DFT results

1. C$_{5}$H$_{2}$N$_{3}$Cl [Pmm2, orthorhombic]: r²SCAN+D4 magnetic moment 0.00 μB/atom